{"compound": "aluminum at the Σ13 (320)[001] symmetric tilt boundary of face-centered cubic Cu", "system": "one solute atom per 0.69 nm²", "method": "r2SCAN", "remark": "not checked against measurements", "surface segregation energy from a substitutional site in bulk Cu, solute left at its as-cleaved site (negative if bound) [eV]": -0.06}